crystal & space group & functional & remark & formation energy [eV/atom] \\
\hline
Hf$_{4}$S$_{7}$Se & Cm & r²SCAN+rVV10 & - & -1.84 \\
Ti$_{4}$PdPt$_{3}$ & Fmm2 & mBEEF & doubtful: it includes the strain energy of another functional's geometry & -0.98 \\
TiIr2 & Cmmm & PET-OMAD-S (machine-learned potential) & - & -0.78 \\
TlIn$_{3}$Sc$_{4}$O$_{8}$ & Pm & PBEsol & - & -2.36 \\
Cr$_{2}$TaNbF$_{12}$ & I4/mmm & PBEsol & - & -2.60 \\
Ba$_{4}$Cu$_{8}$Te$_{3}$Se$_{5}$ & Pm & r²SCAN & doubtful: it includes the strain energy of another functional's geometry & -0.96 \\
Fe$_{3}$PtNi$_{2}$ & Pmma & r²SCAN & doubtful: it includes the strain energy of another functional's geometry & -0.17 \\
ZrPtSe$_{2}$Te$_{2}$ & Cm & PET-OMat-S (machine-learned potential) & doubtful: it includes the strain energy of another functional's geometry & -0.72 \\